With HSE06+D3, we obtain for a 2D sheet of Hf2SnS6 in P-31m, No. 162 (2 layers) an EA of 5.61 eV.
Calculations on a 2D sheet of Sb2AsSe2 in C2/m, No. 12 (1 layer) with HSE06+D3 yield an EA of 3.37 eV.
Calculations on the (010) surface plane of Na4TlI5 in Immm, No. 71 (9.9 Å film) with DFT (PBEsol) yield an EA of 2.30 eV.
With DFT (r2SCAN), we obtain for the (010) surface plane of ZnInNO in Pmc21, No. 26 (5.8 Å film) (remark: doubtful: the cells may differ in a second way, such as a distortion that only some of them made, so their differences needn't come from the stated change) an EA of 4.38 eV.
With r2SCAN+D3(BJ)-ATM, we obtain for neutral antisite sulfur on the selenium sublattice (SSe) (next to 1 Pt and 2 Sn) in a sheet of SnPtS2Se2 (36-atom cell) (remark: doubtful) an EA of 4.60 eV.
Calculations on the (11-20) surface plane of KMgSbCl6 in P312, No. 149 (10.0 Å film) with DFT (PBEsol) yield an EA of 3.79 eV.
With DFT (PBEsol), we obtain for the (100) surface plane of Ag2CdSiTe4 in I-42m, No. 121 (6.3 Å film) an EA of 3.66 eV.
With hybrid DFT (HSE06), we obtain for the (11-20) surface plane of YAgSe2 in P-3m1, No. 164 (12.1 Å film) an EA of 3.50 eV.
With DFT (PBEsol), we obtain for the (100) surface plane of Cs2RbMnO4 in Imm2, No. 44 (15.7 Å film) an EA of 1.85 eV.
Calculations on the (11-20) surface of SrMg2F6 in P-31m (10.5 Å film) with DFT-LDA yield an EA of 2.80 eV.
With HISS, we obtain for the (010) surface plane of InAl2AsSb2 in Imm2, No. 44 (12.9 Å film) an EA of 4.06 eV.
Calculations on the (010) surface of MgZnO2 in Pmc21 (5.6 Å film) with DFT (PBEsol) yield an EA of 3.40 eV.